Computed values

Task: estimate the HSE06+D3(BJ) result for CdI2-type SiS2 (P-3m1) (remark: doubtful: it includes the strain energy of another functional's geometry).
Answer: structural energy difference relative to the P6322 form -310.7 meV atom⁻¹